Relaxed structures from a DFT study of Co substituting for Ni at the coincidence interface of NiAl(110) with O-terminated α-quartz SiO2(0001)

They can include metastable forms and reference structures, such as a clean host or a free molecule. Learned potentials proposed many of the starting structures, and made any amorphous part.

A periodic cell (Al92CoNi91O96Si40, net moment 1.4 μB), relaxed in r2SCAN with the first 54 atoms held:
320
Lattice="8.5906 0 0 0 20.2483 0 -0.2055 -1.1179 22.9978" pbc="T T T"
Al 0.323 1.729 0.011
Al 5.979 9.548 0.025
Al 0.394 13.598 -0.001
Ni 4.376 11.595 0.145
Ni 4.623 15.631 0.084
Ni 7.573 15.771 0.084
Al 6.074 5.73 0.183
Ni 1.766 19.882 0.2
Ni 4.412 19.917 0.238
Ni 7.407 20.069 0.189
Ni 7.306 3.6 0.286
Ni 2.131 4.267 0.263
Ni 1.568 7.398 0.301
Ni 7.726 11.599 0.334
Ni 4.506 3.777 0.377
Ni 7.671 7.635 0.387
Ni 3.167 9.546 0.438
Ni 1.755 11.624 0.533
O 2.204 10.683 20.132
Si 1.721 12.199 20.113
Si 6.151 -0.818 20.418
Si 1.805 7.101 20.401
Si 5.924 9.851 20.381
Si 6.051 14.707 20.443
Si 1.688 17.089 20.406
Si 5.831 4.633 20.533
Si 1.35 2.234 20.606
O 5.475 0.411 21.19
O 1.165 8.38 21.202
O 6.087 8.532 21.294
O 2.344 15.921 21.348
O 1.01 3.581 21.419
O 5.422 11.062 21.354
O 6.557 13.489 21.383
O 5.229 15.69 21.448
O 6.41 18.176 21.432
O 2.326 6.003 21.451
Al 2.36 9.73 21.535
O 0.728 17.831 21.503
O 6.87 3.853 21.569
O 1.46 12.817 21.64
O 1.416 0.973 21.668
O 4.889 5.296 21.715
Al -0.101 4.444 22.546
Al 3.287 5 22.596
Al 5.874 12.322 22.563
Al 5.809 16.915 22.613
Al 5.644 0.659 22.918
Al 0.334 8.46 22.94
Al 3.006 16.685 22.894
Al 0.069 16.781 22.876
Al 2.833 0.674 22.972
Al 2.891 12.56 22.989
Ni 1.487 14.754 22.977
Ni 4.698 13.732 1.823
Ni 4.66 17.789 1.838
Ni 7.375 17.812 1.772
Ni 7.426 13.737 1.918
Al 3.175 15.745 1.941
Ni 1.737 17.767 1.906
Ni 7.425 1.648 2.01
Al 0.363 3.654 2.035
Al 0.327 15.735 1.968
Al 6.058 15.76 1.976
Al 0.271 19.819 2.05
Ni 1.721 1.56 2.064
Ni 4.566 1.606 2.076
Ni 4.497 5.672 2.067
Ni 7.556 5.652 2.066
Al 6.009 7.648 2.085
Al 3.199 7.735 2.056
Ni 7.48 9.663 2.059
Al 6.046 11.709 2.066
Ni 1.757 13.706 2.096
Al 3.123 19.811 2.126
Al 6.003 19.862 2.062
Al 6.001 3.658 2.203
Ni 1.768 5.701 2.183
Ni 4.721 9.707 2.192
Al 3.269 11.687 2.25
Al 3.117 3.591 2.252
Al 0.373 7.7 2.267
Ni 1.693 9.723 2.316
Al 0.284 11.716 2.318
Al 0.273 17.764 3.927
Al 3.183 17.767 3.949
Al 6.032 13.745 4.041
Ni 1.752 15.742 3.953
Ni 4.619 15.77 3.979
Ni 7.457 15.751 4.001
Al 6.038 17.787 3.96
Al 0.283 1.586 4.095
Al 3.14 1.576 4.139
Al 6.035 1.592 4.111
Ni 7.495 3.614 4.113
Al 0.318 5.641 4.143
Al 6.035 5.633 4.109
Ni 4.609 7.65 4.082
Ni 7.444 7.644 4.108
Al 0.293 13.748 4.107
Al 3.223 13.744 4.074
Ni 1.688 19.789 4.091
Ni 4.599 19.8 4.066
Ni 7.459 19.806 4.067
Ni 1.684 3.607 4.179
Ni 4.592 3.609 4.171
Al 3.164 5.64 4.167
Ni 1.8 7.679 4.168
Al 0.288 9.699 4.218
Al 3.213 9.694 4.201
Al 6.068 9.683 4.162
Ni 1.775 11.724 4.244
Ni 4.666 11.709 4.216
Ni 7.42 11.739 4.216
Ni 1.724 17.773 5.925
Al 0.347 15.741 6.044
Al 3.15 15.751 6.035
Al 6.033 15.759 6.038
Ni 4.58 17.803 5.999
Ni 7.482 17.764 5.979
Ni 4.607 1.612 6.144
Ni 7.491 5.645 6.141
Al 6.033 7.647 6.133
Ni 1.77 13.712 6.14
Ni 4.623 13.738 6.148
Al 0.291 19.808 6.116
Al 3.139 19.823 6.086
Al 6.034 19.816 6.082
Ni 1.681 1.583 6.186
Ni 7.482 1.583 6.181
Al 0.302 3.625 6.214
Al 3.123 3.612 6.17
Al 6.07 3.604 6.178
Ni 4.611 5.606 6.155
Ni 1.714 5.664 6.181
Al 0.312 7.678 6.159
Al 3.199 7.662 6.156
Ni 1.747 9.713 6.222
Ni 4.636 9.68 6.219
Ni 7.464 9.688 6.181
Al 0.295 11.72 6.242
Al 3.21 11.713 6.218
Al 6.053 11.731 6.244
Ni 7.454 13.741 6.167
Ni 4.516 15.795 8.031
Ni 7.565 15.765 8.028
Al 0.347 17.78 7.967
Al 3.092 17.803 7.971
Al 6.033 17.777 7.963
Al 3.152 1.586 8.11
Ni 4.544 3.605 8.144
Al 3.16 5.641 8.146
Al 6.085 5.627 8.11
Ni 1.79 7.686 8.132
Ni 7.442 7.679 8.128
Ni 4.552 19.794 8.06
Ni 7.471 19.801 8.137
Al 6.04 1.535 8.156
Al 0.284 1.587 8.243
Al 0.284 5.691 8.23
Ni 4.608 7.656 8.156
Al 0.289 9.696 8.203
Al 3.192 9.681 8.194
Al 6.071 9.701 8.174
Al 0.366 13.739 8.151
Al 3.213 13.738 8.19
Al 5.963 13.822 8.242
Co 1.773 15.736 8.194
Ni 1.72 19.846 8.216
Ni 1.723 3.631 8.304
Ni 7.547 3.615 8.27
Ni 1.798 11.727 8.261
Ni 4.629 11.707 8.264
Ni 7.402 11.777 8.351
Ni 4.563 17.756 9.772
Ni 7.46 17.834 9.799
Ni 7.499 13.816 9.948
Ni 6.081 15.837 9.865
Ni 4.561 1.589 10.001
Ni 1.775 5.655 10.03
Ni 4.668 5.702 9.966
Ni 4.675 9.652 10.025
Ni 1.681 17.836 9.956
Ni 1.836 1.59 10.06
Ni 7.374 1.647 10.143
Al 5.97 3.607 10.077
Ni 7.395 5.604 10.146
Ni 0.326 7.638 10.06
Ni 7.451 9.61 10.097
Ni 1.723 9.711 10.054
Ni 1.794 13.661 10.098
Al 6.084 7.67 10.224
Ni 5.922 19.736 10.179
Al 0.126 -0.385 10.349
Al 3.255 11.624 10.348
Al 0.308 11.758 10.326
Al 3.263 15.817 10.321
Al 0.268 15.874 10.291
Al 3.302 -0.499 10.434
Al 3.14 7.678 10.418
Al 3.248 3.674 10.497
Al 0.392 3.589 10.608
Al 6.043 11.741 10.566
O 4.568 12.356 11.62
O 3.157 14.55 11.638
O 7.635 11.304 11.697
Al 6.005 17.52 11.673
O 0.192 15.352 11.999
Al 5.542 0.895 12.095
Al 0.941 8.033 12.21
Al 1.37 18.379 12.182
O 0.316 -0.417 12.319
O 3.634 4.147 12.269
O 0.648 4.188 12.309
Al 5.27 5.394 12.287
O 7.077 5.596 12.3
O 2.768 7.956 12.293
Si 3.945 13.525 12.641
O 2.915 19.216 12.555
O 7.111 1.456 12.653
O 4.614 17.179 12.698
O 7.239 17.387 12.898
O 0.471 9.433 13.096
O 4.453 1.726 13.162
Si 8.355 5.189 13.18
O 4.99 6.849 13.162
Si 8.154 10.734 13.178
Si 8.215 16.185 13.225
Si 8.282 0.665 13.389
Si 4.027 18.438 13.448
Si 4.013 3.184 13.525
Si 3.829 7.833 13.543
O 5.131 14.287 13.465
O 0.632 6.61 13.692
O 2.959 12.73 13.694
O 1 17.234 13.674
O 5.245 19.521 13.736
O 0.407 11.968 13.82
O 0.801 1.698 13.936
O 5.3 4.189 13.949
O 4.422 9.274 13.989
O 6.813 10.407 13.995
O 7.569 15.181 14.331
O 7.802 4.596 14.601
O 7.658 -0.157 14.661
O 2.93 3.099 14.716
Si 1.766 12.188 14.681
O 2.99 7.191 14.77
Si 6.09 14.6 14.752
O 3.3 17.937 14.813
Si 5.711 9.662 14.888
Si 6.163 -0.578 15.101
Si 1.82 17.39 15.133
Si 1.734 2.104 15.185
Si 6.325 4.407 15.228
Si 1.459 6.946 15.161
O 2.041 10.779 15.457
O 6.243 13.2 15.538
O 6.296 8.321 15.594
O 1.722 15.918 15.697
O 2.224 0.704 15.823
O 0.945 8.319 15.841
O 1.518 13.307 15.822
O 5.451 15.702 15.761
O 6.137 18.268 15.861
O 5.467 0.57 15.984
O 5.85 5.714 16.03
O 5.286 10.728 16.012
O 6.23 3.094 16.13
O 1.403 5.66 16.116
O 1.145 18.492 16.082
O 0.977 2.982 16.317
Si 1.548 9.676 16.552
Si 5.73 12.14 16.648
Si 6.06 7.175 16.705
Si 1.574 14.654 16.69
Si 5.758 16.962 16.736
Si 1.709 -0.43 16.853
Si 5.676 1.826 16.965
Si 1.237 4.374 17.096
O 2.832 9.269 17.439
O 4.397 12.659 17.387
O 0.364 10.268 17.484
O 0.203 14.777 17.538
O 4.253 2.209 17.631
O 7.39 7.075 17.629
O 4.761 7.502 17.594
O 2.879 14.739 17.633
O 4.41 17.212 17.604
O 2.982 -0.816 17.75
O 0.465 0.126 17.693
O 6.93 11.946 17.691
O 7.058 16.723 17.669
O -0.118 4.643 17.947
O 2.576 4.228 18.027
O 6.756 1.435 18.077
Si 3.862 8.548 18.444
Si 3.843 13.735 18.444
Si 8.052 11.141 18.512
Si 8.145 15.891 18.523
Si 3.874 18.387 18.594
Si 3.6 3.176 18.746
Si 7.95 5.991 18.687
Si 8.041 0.761 18.763
O 0.806 16.749 19.088
O 4.816 9.604 19.202
O 0.371 12.283 19.235
O 5.109 14.418 19.16
O 5.209 19.066 19.155
O 0.65 6.566 19.434
O 0.182 1.961 19.546
O 4.847 3.885 19.507
O 3.047 7.689 19.553
O 7.329 10.214 19.623
O 2.929 13.098 19.584
O 6.74 5.652 19.697
O 7.592 -0.399 19.783
O 2.767 2.323 19.832
O 7.418 15.314 19.832
O 2.963 17.904 19.832

A periodic cell (Al92CoNi91O96Si40, net moment 1.6 μB), relaxed in r2SCAN with the first 54 atoms held:
320
Lattice="8.5906 0 0 0 20.2483 0 -0.2055 -1.1179 22.9978" pbc="T T T"
Al 0.323 1.729 0.011
Al 5.979 9.548 0.025
Al 0.394 13.598 -0.001
Ni 4.376 11.595 0.145
Ni 4.623 15.631 0.084
Ni 7.573 15.771 0.084
Al 6.074 5.73 0.183
Ni 1.766 19.882 0.2
Ni 4.412 19.917 0.238
Ni 7.407 20.069 0.189
Ni 7.306 3.6 0.286
Ni 2.131 4.267 0.263
Ni 1.568 7.398 0.301
Ni 7.726 11.599 0.334
Ni 4.506 3.777 0.377
Ni 7.671 7.635 0.387
Ni 3.167 9.546 0.438
Ni 1.755 11.624 0.533
O 2.204 10.683 20.132
Si 1.721 12.199 20.113
Si 6.151 -0.818 20.418
Si 1.805 7.101 20.401
Si 5.924 9.851 20.381
Si 6.051 14.707 20.443
Si 1.688 17.089 20.406
Si 5.831 4.633 20.533
Si 1.35 2.234 20.606
O 5.475 0.411 21.19
O 1.165 8.38 21.202
O 6.087 8.532 21.294
O 2.344 15.921 21.348
O 1.01 3.581 21.419
O 5.422 11.062 21.354
O 6.557 13.489 21.383
O 5.229 15.69 21.448
O 6.41 18.176 21.432
O 2.326 6.003 21.451
Al 2.36 9.73 21.535
O 0.728 17.831 21.503
O 6.87 3.853 21.569
O 1.46 12.817 21.64
O 1.416 0.973 21.668
O 4.889 5.296 21.715
Al -0.101 4.444 22.546
Al 3.287 5 22.596
Al 5.874 12.322 22.563
Al 5.809 16.915 22.613
Al 5.644 0.659 22.918
Al 0.334 8.46 22.94
Al 3.006 16.685 22.894
Al 0.069 16.781 22.876
Al 2.833 0.674 22.972
Al 2.891 12.56 22.989
Ni 1.487 14.754 22.977
Ni 4.698 13.731 1.824
Ni 4.661 17.788 1.835
Ni 7.373 17.812 1.771
Ni 7.426 13.737 1.92
Al 3.175 15.745 1.942
Ni 1.739 17.768 1.904
Ni 7.423 1.648 2.008
Al 0.363 3.653 2.035
Al 0.328 15.735 1.968
Al 6.058 15.759 1.977
Al 0.268 19.82 2.047
Ni 1.72 1.556 2.065
Ni 4.568 1.609 2.076
Ni 4.496 5.671 2.065
Ni 7.558 5.652 2.064
Al 6.009 7.648 2.087
Al 3.199 7.734 2.057
Ni 7.48 9.662 2.059
Al 6.046 11.708 2.068
Ni 1.758 13.706 2.097
Al 3.127 19.813 2.126
Al 6.002 19.862 2.064
Al 3.114 3.591 2.249
Al 6.003 3.659 2.201
Ni 1.766 5.701 2.181
Ni 4.722 9.705 2.194
Al 3.27 11.686 2.25
Al 0.372 7.699 2.267
Ni 1.692 9.72 2.313
Al 0.284 11.716 2.318
Al 0.27 17.767 3.919
Al 3.189 17.773 3.943
Al 6.032 13.747 4.046
Ni 1.752 15.747 3.955
Ni 4.622 15.771 3.981
Ni 7.455 15.752 4.001
Al 6.037 17.79 3.964
Al 0.282 1.591 4.093
Al 3.138 1.58 4.137
Al 6.038 1.594 4.109
Ni 7.494 3.616 4.114
Al 0.318 5.642 4.143
Al 6.038 5.633 4.104
Ni 4.609 7.639 4.092
Ni 7.446 7.645 4.109
Al 0.297 13.749 4.11
Al 3.221 13.744 4.078
Ni 1.686 19.807 4.078
Ni 4.6 19.815 4.077
Ni 7.46 19.809 4.069
Ni 1.686 3.611 4.183
Ni 4.589 3.61 4.162
Al 3.161 5.64 4.163
Ni 1.798 7.68 4.171
Al 0.288 9.699 4.218
Al 3.215 9.692 4.201
Al 6.068 9.684 4.164
Ni 1.776 11.715 4.238
Ni 4.665 11.71 4.217
Ni 7.423 11.742 4.218
Ni 1.722 17.792 5.886
Al 0.357 15.746 6.042
Al 3.14 15.756 6.034
Al 6.035 15.759 6.048
Ni 4.572 17.795 6.003
Ni 7.492 17.758 5.983
Ni 4.606 1.602 6.137
Ni 4.612 5.612 6.145
Ni 7.491 5.651 6.136
Al 6.035 7.652 6.134
Ni 1.77 13.715 6.147
Al 0.295 19.807 6.116
Al 3.135 19.822 6.086
Al 6.036 19.807 6.085
Ni 1.68 1.582 6.185
Ni 7.483 1.576 6.176
Al 0.3 3.625 6.211
Al 3.128 3.611 6.174
Al 6.065 3.603 6.173
Ni 1.714 5.668 6.18
Al 0.312 7.681 6.163
Al 3.198 7.665 6.158
Ni 1.748 9.714 6.22
Ni 4.637 9.685 6.221
Ni 7.465 9.694 6.184
Al 0.298 11.722 6.242
Al 3.209 11.716 6.218
Al 6.053 11.739 6.243
Ni 4.614 13.746 6.153
Ni 7.465 13.749 6.173
Ni 4.488 15.792 8.03
Ni 7.593 15.763 8.027
Al 0.358 17.777 7.958
Al 3.082 17.797 7.959
Al 6.035 17.761 7.967
Al 3.159 1.591 8.114
Co 4.565 3.603 8.138
Al 6.08 5.623 8.11
Ni 1.797 7.68 8.136
Ni 7.437 7.674 8.133
Ni 4.55 19.784 8.06
Ni 7.467 19.796 8.137
Al 6.036 1.533 8.156
Al 0.282 1.578 8.241
Al 3.169 5.63 8.151
Al 0.282 5.691 8.225
Ni 4.608 7.658 8.154
Al 0.292 9.692 8.205
Al 3.194 9.681 8.194
Al 6.072 9.699 8.174
Al 0.368 13.729 8.155
Al 3.218 13.725 8.198
Al 5.965 13.832 8.239
Ni 1.727 19.842 8.23
Ni 1.71 3.627 8.302
Ni 7.537 3.61 8.263
Ni 1.8 11.725 8.263
Ni 4.633 11.705 8.265
Ni 1.782 15.708 8.286
Ni 7.4 11.772 8.351
Ni 6.079 15.838 9.847
Ni 4.551 17.752 9.764
Ni 7.475 17.827 9.795
Ni 7.499 13.811 9.945
Ni 4.572 1.571 10.006
Ni 1.763 5.654 10.03
Ni 4.675 5.707 9.971
Ni 4.678 9.652 10.025
Ni 1.684 17.81 9.956
Ni 1.829 1.58 10.061
Ni 7.378 1.64 10.149
Al 5.973 3.605 10.081
Ni 7.408 5.603 10.147
Ni 0.328 7.639 10.062
Ni 7.448 9.606 10.097
Ni 1.727 9.709 10.055
Ni 1.795 13.655 10.108
Al 6.081 7.666 10.23
Ni 5.924 19.722 10.179
Al 0.129 -0.391 10.345
Al 0.308 11.753 10.326
Al 0.245 15.863 10.318
Al 3.302 -0.504 10.44
Al 3.148 7.671 10.424
Al 3.258 11.622 10.35
Al 3.292 15.814 10.352
Al 3.255 3.666 10.473
Al 0.395 3.583 10.619
Al 6.044 11.738 10.568
O 4.572 12.353 11.626
O 7.636 11.303 11.7
O 3.158 14.544 11.653
Al 6.009 17.509 11.662
O 0.196 15.342 12.024
Al 5.538 0.879 12.104
O 3.638 4.139 12.248
Al 0.946 8.037 12.211
Al 1.368 18.363 12.179
O 0.321 -0.429 12.315
O 0.647 4.187 12.319
Al 5.275 5.409 12.284
O 7.082 5.608 12.301
O 2.772 7.957 12.297
O 2.918 19.206 12.539
O 7.114 1.44 12.645
Si 3.95 13.517 12.651
O 4.619 17.172 12.695
O 7.236 17.381 12.895
O 0.474 9.435 13.099
O 4.459 1.726 13.166
Si 8.356 5.194 13.184
O 4.992 6.849 13.18
Si 8.156 10.736 13.181
Si 8.213 16.184 13.24
Si 8.284 0.653 13.384
Si 4.029 18.433 13.439
Si 4.012 3.187 13.513
Si 3.83 7.838 13.55
O 5.137 14.282 13.472
O 0.635 6.613 13.695
O 2.965 12.724 13.704
O 0.997 17.237 13.681
O 5.244 19.522 13.727
O 0.41 11.97 13.821
O 0.801 1.689 13.932
O 5.296 4.194 13.941
O 4.425 9.279 13.99
O 6.817 10.409 14.002
O 7.567 15.188 14.351
O 7.796 4.601 14.604
O 7.658 -0.167 14.656
O 2.925 3.104 14.701
Si 1.767 12.188 14.687
O 2.988 7.203 14.778
Si 6.09 14.597 14.763
O 3.3 17.941 14.805
Si 5.714 9.662 14.892
Si 6.163 -0.584 15.096
Si 1.823 17.394 15.136
Si 1.734 2.106 15.177
Si 6.318 4.408 15.225
Si 1.457 6.95 15.165
O 2.038 10.78 15.463
O 6.247 13.196 15.544
O 6.296 8.318 15.593
O 1.728 15.921 15.701
O 2.228 0.709 15.822
O 0.938 8.321 15.846
O 1.518 13.31 15.824
O 5.442 15.694 15.771
O 6.131 18.259 15.85
O 5.469 0.562 15.984
O 5.842 5.71 16.034
O 5.289 10.724 16.02
O 6.222 3.09 16.119
O 1.404 5.663 16.118
O 1.152 18.496 16.086
O 0.976 2.985 16.309
Si 1.544 9.676 16.557
Si 6.057 7.172 16.705
Si 5.728 12.138 16.654
Si 1.574 14.657 16.692
Si 5.753 16.96 16.737
Si 1.712 -0.423 16.854
Si 5.675 1.824 16.96
Si 1.238 4.373 17.093
O 2.828 9.269 17.443
O 4.393 12.66 17.385
O 0.359 10.271 17.486
O 0.2 14.783 17.535
O 4.254 2.206 17.63
O 7.388 7.071 17.628
O 4.759 7.503 17.594
O 2.876 14.74 17.639
O 4.405 17.218 17.602
O 0.465 0.132 17.69
O 6.924 11.949 17.703
O 7.054 16.727 17.671
O 2.984 -0.806 17.754
O -0.117 4.641 17.947
O 2.577 4.225 18.024
O 6.757 1.439 18.072
Si 3.862 8.549 18.445
Si 3.842 13.735 18.445
Si 8.05 11.143 18.516
Si 8.143 15.895 18.523
Si 3.872 18.391 18.595
Si 3.601 3.175 18.745
Si 7.951 5.989 18.686
Si 8.04 0.764 18.762
O 0.805 16.751 19.088
O 4.817 9.605 19.201
O 0.371 12.285 19.235
O 5.109 14.418 19.159
O 5.21 19.066 19.156
O 0.651 6.566 19.432
O 0.181 1.962 19.547
O 4.847 3.885 19.507
O 3.049 7.69 19.556
O 7.331 10.214 19.628
O 2.93 13.097 19.587
O 6.741 5.651 19.697
O 7.59 -0.398 19.779
O 2.767 2.322 19.831
O 7.417 15.315 19.831
O 2.962 17.906 19.832

A periodic cell (Al92CoNi91O96Si40, net moment 1.8 μB), relaxed in r2SCAN with the first 54 atoms held:
320
Lattice="8.5906 0 0 0 20.2483 0 -0.2055 -1.1179 22.9978" pbc="T T T"
Al 0.323 1.729 0.011
Al 5.979 9.548 0.025
Al 0.394 13.598 -0.001
Ni 4.376 11.595 0.145
Ni 4.623 15.631 0.084
Ni 7.573 15.771 0.084
Al 6.074 5.73 0.183
Ni 1.766 19.882 0.2
Ni 4.412 19.917 0.238
Ni 7.407 20.069 0.189
Ni 7.306 3.6 0.286
Ni 2.131 4.267 0.263
Ni 1.568 7.398 0.301
Ni 7.726 11.599 0.334
Ni 4.506 3.777 0.377
Ni 7.671 7.635 0.387
Ni 3.167 9.546 0.438
Ni 1.755 11.624 0.533
O 2.204 10.683 20.132
Si 1.721 12.199 20.113
Si 6.151 -0.818 20.418
Si 1.805 7.101 20.401
Si 5.924 9.851 20.381
Si 6.051 14.707 20.443
Si 1.688 17.089 20.406
Si 5.831 4.633 20.533
Si 1.35 2.234 20.606
O 5.475 0.411 21.19
O 1.165 8.38 21.202
O 6.087 8.532 21.294
O 2.344 15.921 21.348
O 1.01 3.581 21.419
O 5.422 11.062 21.354
O 6.557 13.489 21.383
O 5.229 15.69 21.448
O 6.41 18.176 21.432
O 2.326 6.003 21.451
Al 2.36 9.73 21.535
O 0.728 17.831 21.503
O 6.87 3.853 21.569
O 1.46 12.817 21.64
O 1.416 0.973 21.668
O 4.889 5.296 21.715
Al -0.101 4.444 22.546
Al 3.287 5 22.596
Al 5.874 12.322 22.563
Al 5.809 16.915 22.613
Al 5.644 0.659 22.918
Al 0.334 8.46 22.94
Al 3.006 16.685 22.894
Al 0.069 16.781 22.876
Al 2.833 0.674 22.972
Al 2.891 12.56 22.989
Ni 1.487 14.754 22.977
Ni 4.698 13.734 1.823
Ni 4.661 17.79 1.837
Ni 7.373 17.817 1.766
Ni 7.425 13.737 1.919
Al 3.175 15.746 1.942
Ni 1.736 17.768 1.904
Ni 7.423 1.65 2.008
Al 0.364 3.655 2.035
Al 0.325 15.736 1.971
Al 6.06 15.762 1.98
Al 0.269 19.821 2.046
Ni 1.721 1.558 2.065
Ni 4.567 1.609 2.076
Ni 7.558 5.65 2.063
Ni 4.498 5.673 2.067
Al 6.011 7.649 2.089
Al 3.199 7.735 2.056
Ni 7.48 9.664 2.057
Al 6.045 11.71 2.066
Ni 1.756 13.707 2.097
Al 3.125 19.814 2.123
Al 6.002 19.863 2.062
Al 6.001 3.661 2.203
Ni 1.766 5.702 2.184
Ni 4.723 9.708 2.19
Al 3.268 11.688 2.25
Al 3.117 3.593 2.251
Al 0.369 7.698 2.269
Ni 1.689 9.721 2.311
Al 0.284 11.718 2.317
Al 0.267 17.767 3.919
Al 3.187 17.772 3.941
Al 6.031 13.747 4.046
Ni 1.752 15.749 3.955
Ni 7.455 15.743 4.015
Ni 4.622 15.77 3.983
Al 6.04 17.787 3.963
Al 0.281 1.593 4.093
Al 3.141 1.581 4.138
Al 6.035 1.595 4.111
Ni 7.494 3.619 4.112
Al 0.315 5.645 4.145
Al 6.037 5.638 4.11
Ni 4.609 7.653 4.084
Ni 7.442 7.658 4.12
Al 0.297 13.749 4.111
Al 3.219 13.746 4.075
Ni 1.686 19.809 4.076
Ni 4.601 19.804 4.065
Ni 7.457 19.811 4.064
Ni 1.683 3.613 4.179
Ni 4.592 3.612 4.17
Al 3.164 5.643 4.167
Ni 1.799 7.681 4.169
Al 0.286 9.701 4.218
Al 3.214 9.694 4.197
Al 6.066 9.689 4.163
Ni 1.773 11.715 4.24
Ni 4.665 11.712 4.216
Ni 7.42 11.744 4.213
Ni 1.721 17.797 5.884
Al 0.358 15.749 6.045
Al 3.139 15.762 6.034
Ni 4.573 17.799 6.001
Ni 7.491 17.76 5.985
Ni 4.607 1.612 6.143
Ni 7.49 5.648 6.145
Al 6.031 7.651 6.137
Ni 1.773 13.723 6.142
Ni 4.609 13.753 6.148
Al 6.033 15.761 6.051
Al 0.293 19.811 6.112
Al 3.137 19.825 6.081
Al 6.034 19.811 6.08
Ni 1.681 1.586 6.182
Ni 7.481 1.582 6.179
Al 0.301 3.626 6.214
Al 3.123 3.613 6.169
Al 6.07 3.604 6.178
Ni 4.612 5.606 6.155
Ni 1.712 5.665 6.182
Al 0.31 7.68 6.162
Al 3.199 7.66 6.157
Ni 1.752 9.708 6.212
Ni 4.631 9.68 6.218
Ni 7.461 9.705 6.191
Al 0.299 11.726 6.241
Al 3.205 11.717 6.214
Al 6.048 11.742 6.245
Ni 7.463 13.75 6.178
Ni 4.49 15.791 8.03
Ni 7.592 15.767 8.031
Al 0.358 17.778 7.957
Al 3.083 17.799 7.956
Al 6.032 17.764 7.965
Al 3.151 1.582 8.107
Ni 4.543 3.602 8.143
Al 3.159 5.639 8.145
Al 6.084 5.624 8.112
Ni 1.785 7.686 8.134
Ni 7.439 7.673 8.13
Ni 4.551 19.79 8.057
Ni 7.47 19.794 8.133
Al 6.042 1.531 8.156
Al 0.284 1.582 8.24
Al 0.283 5.688 8.233
Ni 4.609 7.655 8.158
Al 0.29 9.695 8.203
Al 3.191 9.675 8.191
Al 6.069 9.704 8.181
Al 0.368 13.732 8.159
Al 3.216 13.731 8.196
Al 5.967 13.822 8.243
Ni 1.723 19.839 8.224
Ni 1.723 3.626 8.302
Ni 7.547 3.611 8.27
Ni 1.8 11.727 8.27
Ni 4.61 11.705 8.264
Co 7.422 11.762 8.32
Ni 1.782 15.71 8.288
Ni 6.076 15.845 9.845
Ni 4.549 17.76 9.764
Ni 7.472 17.833 9.794
Ni 4.561 1.584 9.998
Ni 1.779 5.645 10.03
Ni 4.665 5.697 9.966
Ni 4.667 9.641 10.027
Ni 7.5 13.819 9.956
Ni 1.687 17.816 9.955
Ni 1.834 1.586 10.058
Ni 7.377 1.645 10.145
Al 5.969 3.603 10.076
Ni 7.393 5.597 10.148
Ni 0.326 7.629 10.063
Ni 7.46 9.599 10.102
Ni 1.726 9.706 10.056
Ni 1.803 13.657 10.113
Al 6.082 7.664 10.228
Ni 5.923 19.73 10.172
Al 0.13 -0.387 10.343
Al 0.299 11.754 10.326
Al 0.252 15.878 10.31
Al 3.299 -0.498 10.434
Al 3.137 7.669 10.42
Al 3.258 11.619 10.357
Al 3.297 15.816 10.353
Al 3.248 3.666 10.497
Al 6.054 11.731 10.549
Al 0.392 3.586 10.609
O 4.576 12.348 11.619
O 7.638 11.303 11.706
O 3.16 14.54 11.651
Al 6.007 17.515 11.661
O 0.182 15.334 12.009
Al 5.541 0.893 12.088
Al 0.938 8.04 12.21
Al 1.367 18.365 12.178
O 0.317 -0.428 12.313
O 3.635 4.139 12.268
O 0.648 4.187 12.31
Al 5.268 5.391 12.287
O 7.075 5.594 12.302
O 2.766 7.955 12.294
O 2.912 19.207 12.546
O 7.116 1.447 12.638
Si 3.953 13.511 12.647
O 4.612 17.172 12.686
O 7.233 17.376 12.894
O 0.475 9.434 13.106
O 4.461 1.721 13.165
Si 8.354 5.189 13.181
O 4.986 6.845 13.162
Si 8.155 10.735 13.185
Si 8.209 16.177 13.232
Si 8.282 0.656 13.382
Si 4.025 18.43 13.44
Si 4.014 3.179 13.525
Si 3.828 7.832 13.543
O 5.138 14.278 13.469
O 0.631 6.609 13.694
O 2.968 12.717 13.7
O 0.995 17.227 13.674
O 5.241 19.512 13.732
O 0.41 11.969 13.826
O 0.8 1.69 13.932
O 5.299 4.187 13.949
O 4.425 9.272 13.986
O 6.817 10.406 14.005
O 7.568 15.178 14.344
O 7.801 4.593 14.602
O 7.654 -0.162 14.653
O 2.929 3.092 14.713
Si 1.771 12.183 14.686
O 2.988 7.193 14.771
Si 6.09 14.594 14.759
O 3.298 17.928 14.804
Si 5.711 9.659 14.89
Si 6.16 -0.585 15.097
Si 1.819 17.385 15.131
Si 1.732 2.099 15.182
Si 6.324 4.403 15.229
Si 1.458 6.944 15.161
O 2.042 10.773 15.461
O 6.243 13.194 15.544
O 6.293 8.315 15.594
O 1.722 15.913 15.697
O 2.223 0.7 15.821
O 0.942 8.315 15.845
O 1.526 13.302 15.826
O 5.446 15.695 15.765
O 6.137 18.261 15.857
O 5.467 0.563 15.983
O 5.849 5.708 16.033
O 5.282 10.722 16.017
O 6.228 3.088 16.127
O 1.405 5.656 16.114
O 1.147 18.488 16.079
O 0.975 2.978 16.313
Si 1.547 9.671 16.556
Si 6.059 7.17 16.706
Si 5.727 12.133 16.653
Si 1.577 14.651 16.692
Si 5.758 16.957 16.736
Si 1.709 -0.434 16.851
Si 5.676 1.82 16.963
Si 1.238 4.37 17.093
O 2.831 9.264 17.441
O 4.395 12.654 17.39
O 0.363 10.265 17.486
O 0.205 14.774 17.539
O 4.255 2.203 17.633
O 7.391 7.071 17.628
O 4.761 7.498 17.597
O 2.881 14.739 17.634
O 4.411 17.211 17.605
O 2.983 -0.818 17.748
O 0.465 0.122 17.692
O 6.927 11.94 17.696
O 7.059 16.719 17.668
O -0.116 4.64 17.947
O 2.577 4.223 18.024
O 6.758 1.432 18.074
Si 3.864 8.546 18.445
Si 3.844 13.734 18.445
Si 8.053 11.139 18.514
Si 8.146 15.889 18.523
Si 3.874 18.386 18.595
Si 3.602 3.173 18.745
Si 7.952 5.989 18.686
Si 8.042 0.759 18.762
O 0.806 16.748 19.088
O 4.818 9.604 19.2
O 0.371 12.282 19.234
O 5.11 14.417 19.159
O 5.209 19.066 19.155
O 0.651 6.565 19.432
O 0.184 1.959 19.544
O 4.848 3.885 19.506
O 3.049 7.689 19.557
O 7.331 10.212 19.627
O 2.929 13.099 19.587
O 6.742 5.651 19.697
O 7.592 -0.4 19.783
O 2.768 2.323 19.833
O 7.418 15.314 19.832
O 2.963 17.905 19.832
